According to r2SCAN meta-GGA, BaAlSiH (P3m1) (temperature: 300 K) has a lattice thermal conductivity along the a axis within a single 100 nm grain of 7.0 W m⁻¹ K⁻¹, a lattice thermal conductivity along the b axis within a single 100 nm grain of 7.0 W m⁻¹ K⁻¹ and a c-axis lattice thermal conductivity of a single 100 nm grain of 3.4 W m⁻¹ K⁻¹.
According to r2SCAN+U, Cu₂NiGeO₄ (P2/m) (temperature: 600 K) has a lattice thermal conductivity along the a axis within a single 100 nm grain of 5.2 W m⁻¹ K⁻¹, a lattice thermal conductivity along the b axis within a single 100 nm grain of 5.6 W m⁻¹ K⁻¹ and a c-axis lattice thermal conductivity of a single 100 nm grain of 8.8 W m⁻¹ K⁻¹.
According to r2SCAN meta-GGA, RbGeIO6 (P312) (at 600 K) has a lattice thermal conductivity along the a axis within a single 100 nm grain of 3.5 W m⁻¹ K⁻¹, a lattice thermal conductivity along the b axis within a single 100 nm grain of 3.5 W m⁻¹ K⁻¹ and a c-axis lattice thermal conductivity of a single 100 nm grain of 0.63 W m⁻¹ K⁻¹.
At the r2SCAN meta-GGA level, zeta-V2O5 (C2/m) (at 600 K) shows a lattice thermal conductivity along the a axis within a single 100 nm grain of 1.4 W m⁻¹ K⁻¹, a lattice thermal conductivity along the b axis within a single 100 nm grain of 3.9 W m⁻¹ K⁻¹ and a c-axis lattice thermal conductivity of a single 100 nm grain of 1.7 W m⁻¹ K⁻¹.
At the r2SCAN meta-GGA level, Ruddlesden–Popper Ba₃Sn₂O₇ (temperature: 300 K) shows a lattice thermal conductivity along the a axis within a single 100 nm grain of 4.4 W m⁻¹ K⁻¹, a lattice thermal conductivity along the b axis within a single 100 nm grain of 4.4 W m⁻¹ K⁻¹ and a c-axis lattice thermal conductivity of a single 100 nm grain of 1.8 W m⁻¹ K⁻¹.
At the r2SCAN meta-GGA level, La(CN₂)F (Cmcm) (temperature: 300 K) shows a lattice thermal conductivity along the a axis within a single 100 nm grain of 2.4 W m⁻¹ K⁻¹, a lattice thermal conductivity along the b axis within a single 100 nm grain of 2.3 W m⁻¹ K⁻¹ and a c-axis lattice thermal conductivity of a single 100 nm grain of 2.5 W m⁻¹ K⁻¹.
At the r2SCAN+rVV10 level, BaInGeF (P4/nmm) (temperature: 300 K) (remark: metallic, and in good metals electrons carry most of the heat; the lattice part leaves out scattering by electrons, so may be too high) shows a lattice thermal conductivity along the a axis within a single 100 nm grain of 2.7 W m⁻¹ K⁻¹, a lattice thermal conductivity along the b axis within a single 100 nm grain of 2.7 W m⁻¹ K⁻¹ and a c-axis lattice thermal conductivity of a single 100 nm grain of 1.4 W m⁻¹ K⁻¹.
According to r2SCAN meta-GGA, TaNbO₂N₂ (C2/m) (temperature: 300 K) has a lattice thermal conductivity along the a axis within a single 100 nm grain of 3.7 W m⁻¹ K⁻¹, a lattice thermal conductivity along the b axis within a single 100 nm grain of 8.3 W m⁻¹ K⁻¹ and a c-axis lattice thermal conductivity of a single 100 nm grain of 3.6 W m⁻¹ K⁻¹.
At the r2SCAN meta-GGA level, Ge₃O₄ (Pbam) (temperature: 600 K) shows a lattice thermal conductivity along the a axis within a single 100 nm grain of 2.5 W m⁻¹ K⁻¹, a lattice thermal conductivity along the b axis within a single 100 nm grain of 1.7 W m⁻¹ K⁻¹ and a c-axis lattice thermal conductivity of a single 100 nm grain of 8.0 W m⁻¹ K⁻¹.
According to r2SCAN+U, AgCoInF₆ (P3̄1c) (temperature: 300 K) has a lattice thermal conductivity along the a axis within a single 100 nm grain of 1.4 W m⁻¹ K⁻¹, a lattice thermal conductivity along the b axis within a single 100 nm grain of 1.4 W m⁻¹ K⁻¹ and a c-axis lattice thermal conductivity of a single 100 nm grain of 0.83 W m⁻¹ K⁻¹.
At the r2SCAN+U level, ZnMn(CO3)2 (R-3) (at 300 K) shows a lattice thermal conductivity along the a axis within a single 100 nm grain of 4.5 W m⁻¹ K⁻¹, a lattice thermal conductivity along the b axis within a single 100 nm grain of 4.5 W m⁻¹ K⁻¹ and a c-axis lattice thermal conductivity of a single 100 nm grain of 3.7 W m⁻¹ K⁻¹.
According to r2SCAN meta-GGA, potassium triniobate (KNb₃O₈) (Cmcm) (temperature: 600 K) has a lattice thermal conductivity along the a axis within a single 100 nm grain of 2.8 W m⁻¹ K⁻¹, a lattice thermal conductivity along the b axis within a single 100 nm grain of 0.72 W m⁻¹ K⁻¹ and a c-axis lattice thermal conductivity of a single 100 nm grain of 1.4 W m⁻¹ K⁻¹.
At the r2SCAN+rVV10 level, SrCaSb (I4/mmm) (temperature: 600 K) shows a lattice thermal conductivity along the a axis within a single 100 nm grain of 2.1 W m⁻¹ K⁻¹, a lattice thermal conductivity along the b axis within a single 100 nm grain of 2.1 W m⁻¹ K⁻¹ and a c-axis lattice thermal conductivity of a single 100 nm grain of 1.1 W m⁻¹ K⁻¹.
According to r2SCAN meta-GGA, wurtzite-stannite copper zinc silicon selenide (temperature: 600 K) has a lattice thermal conductivity along the a axis within a single 100 nm grain of 1.4 W m⁻¹ K⁻¹, a lattice thermal conductivity along the b axis within a single 100 nm grain of 1.1 W m⁻¹ K⁻¹ and a c-axis lattice thermal conductivity of a single 100 nm grain of 1.4 W m⁻¹ K⁻¹.
At the r2SCAN meta-GGA level, CaMgGe2O6 (C2/c) (at 300 K) shows a lattice thermal conductivity along the a axis within a single 100 nm grain of 3.7 W m⁻¹ K⁻¹, a lattice thermal conductivity along the b axis within a single 100 nm grain of 3.2 W m⁻¹ K⁻¹ and a c-axis lattice thermal conductivity of a single 100 nm grain of 5.5 W m⁻¹ K⁻¹.
At the r2SCAN meta-GGA level, SiP2O7 (P21/c) (at 300 K) shows a lattice thermal conductivity along the a axis within a single 100 nm grain of 15 W m⁻¹ K⁻¹, a lattice thermal conductivity along the b axis within a single 100 nm grain of 10 W m⁻¹ K⁻¹ and a c-axis lattice thermal conductivity of a single 100 nm grain of 12 W m⁻¹ K⁻¹.
At the r2SCAN meta-GGA level, La₂MgPdO₆ (R3̄) (temperature: 300 K) shows a lattice thermal conductivity along the a axis within a single 100 nm grain of 1.5 W m⁻¹ K⁻¹, a lattice thermal conductivity along the b axis within a single 100 nm grain of 1.5 W m⁻¹ K⁻¹ and a c-axis lattice thermal conductivity of a single 100 nm grain of 1.8 W m⁻¹ K⁻¹.
At the r2SCAN+rVV10 level, tungsten(IV) telluride (WTe₂) (P6̄m2) (temperature: 600 K) shows a lattice thermal conductivity along the a axis within a single 100 nm grain of 7.8 W m⁻¹ K⁻¹, a lattice thermal conductivity along the b axis within a single 100 nm grain of 7.8 W m⁻¹ K⁻¹ and a c-axis lattice thermal conductivity of a single 100 nm grain of 0.24 W m⁻¹ K⁻¹.
At the r2SCAN+rVV10 level, γ′-gallium monoselenide (temperature: 300 K) shows a lattice thermal conductivity along the a axis within a single 100 nm grain of 10 W m⁻¹ K⁻¹, a lattice thermal conductivity along the b axis within a single 100 nm grain of 10 W m⁻¹ K⁻¹ and a c-axis lattice thermal conductivity of a single 100 nm grain of 0.76 W m⁻¹ K⁻¹.
At the r2SCAN+rVV10 level, In₂SnS (I4̄2d) (temperature: 300 K) shows a lattice thermal conductivity along the a axis within a single 100 nm grain of 2.3 W m⁻¹ K⁻¹, a lattice thermal conductivity along the b axis within a single 100 nm grain of 2.3 W m⁻¹ K⁻¹ and a c-axis lattice thermal conductivity of a single 100 nm grain of 2.1 W m⁻¹ K⁻¹.
According to r2SCAN+rVV10, KZnAs (P6̄m2) (temperature: 300 K) has a lattice thermal conductivity along the a axis within a single 100 nm grain of 4.1 W m⁻¹ K⁻¹, a lattice thermal conductivity along the b axis within a single 100 nm grain of 4.1 W m⁻¹ K⁻¹ and a c-axis lattice thermal conductivity of a single 100 nm grain of 1.1 W m⁻¹ K⁻¹.
At the r2SCAN+rVV10 level, MgGaAlTe₄ (I4̄) (temperature: 600 K) shows a lattice thermal conductivity along the a axis within a single 100 nm grain of 1.2 W m⁻¹ K⁻¹, a lattice thermal conductivity along the b axis within a single 100 nm grain of 1.2 W m⁻¹ K⁻¹ and a c-axis lattice thermal conductivity of a single 100 nm grain of 1.7 W m⁻¹ K⁻¹.
At the r2SCAN meta-GGA level, nabimusaite (KCa₁₂Si₄O₁₈(SO₄)₂F) (temperature: 300 K) shows a lattice thermal conductivity along the a axis within a single 100 nm grain of 1.8 W m⁻¹ K⁻¹, a lattice thermal conductivity along the b axis within a single 100 nm grain of 1.8 W m⁻¹ K⁻¹ and a c-axis lattice thermal conductivity of a single 100 nm grain of 1.2 W m⁻¹ K⁻¹.
According to r2SCAN meta-GGA, Bi2O3 (P21/c) (at 300 K) has a lattice thermal conductivity along the a axis within a single 100 nm grain of 0.71 W m⁻¹ K⁻¹, a lattice thermal conductivity along the b axis within a single 100 nm grain of 1.1 W m⁻¹ K⁻¹ and a c-axis lattice thermal conductivity of a single 100 nm grain of 0.83 W m⁻¹ K⁻¹.